Calculated properties

With r²SCAN+rVV10//rev-vdW-DF2, we obtain for the NH* + O* → OH* + N* step on the Si-terminated (10-12) facet of TaSi2 (remark: the same calculation in rev-vdW-DF2 missed its lab check; the surface itself rearranges) an energy barrier measured from the isolated adsorbed reactants of 1.25 eV.

With ωB97X-D3(BJ), we obtain for gaseous Mo(CO)5(PMe3)⁺ (doublet, cation of: pentacarbonyl(trimethylphosphine)molybdenum) a zero-point energy E_ZP of 4.264 eV.